[r²SCAN+rVV10 on rescaled r²SCAN geometries] O₂Ru (P4₂/mnm), V_Ru–P complex (remark: not checked against measurements; run without spin, though r2SCAN would give the crystal moments): log10 of the vacancy concentration per host atom required to trap 50% of the P at 100 °C = -79.8, log10 of the vacancy concentration per host atom required to trap 50% of the P at 400 °C = -44.3, log10 of the vacancy concentration per host atom required to trap 50% of the P at 800 °C = -27.9